{"formula": "amorphous InGaZnO4 of low density (5.53 g/cm³)", "case": "Zn atom (bonded to 4 O; 3.46 Å from the defect) at an O vacancy holding one H (charge +1; as H on metal; the missing O was bonded to 1 In, 2 Ga and 1 Zn; nearest metals Ga at 1.7 Å, In at 2.5 Å, Ga at 2.6 Å, Zn at 2.7 Å and Ga at 3.4 Å)", "xc": "LAK on r2SCAN geometries", "remark": "such values missed their lab check; a learned potential made the glass", "zinc-67 quadrupolar coupling C_Q [MHz]": 28.3}